KHCl2 in R-3m, #166 | HSE06 (remark: doubtful: it includes the strain energy of another functional's geometry) | E_f: -1.3 eV atom⁻¹
InP in Pm-3m | r2SCAN | E_f: 0.4 eV atom⁻¹ [experimental value: InP (F-43m): formation enthalpy -88.7 kJ/mol (298 K)]